First-principles data

formula & symmetry & case & method & total energy with respect to the Pmc21-ordered phase [meV/atom] \\
\hline
triclinic ordered Mg$_{0.5}$Cd$_{0.5}$Te & P1, triclinic & ordering with Cm symmetry, 58% of pairs unlike & SevenNet-0+D3(BJ) (machine-learned potential) & -0.238 \\